Simulation summary

transition-state theory on ωB97M-V//r2SCAN+rVV10 run on a-SiO2 (4.1 OH/nm²), reaction O-H* + MoCp2H2 → O-MoH(C5H5)2* + H2 (MoCp2H2 = bis(cyclopentadienyl)dihydridomolybdenum) at a full inhibitor layer of bis(dimethylamino)dimethylsilane (bound by SiMe2(NMe2)2 + H* → SiC4H12N* + C2H7N; 2.1 per nm²), at a gas pressure of 10 Pa, in a 1.45 nm² simulation cell (remark: not checked against measurements; a spectator ligand has slipped on or left its metal; an unconfirmed saddle; one patch of a glass that a learned potential made; the slab has a lower form; with estimated vibrations) finished: activation energy of the reaction from the adsorbed state, from the local Arrhenius slope at 250 °C = 3.13 eV, log10 of the surface reaction rate constant relative to the adsorbed state, k in s⁻¹, T = 250 °C = -17.4, log10 of the reverse rate constant in s⁻¹ at 250 °C = -9.9, log10 of the probability of reaction per gas-surface collision at 250 °C = -26.8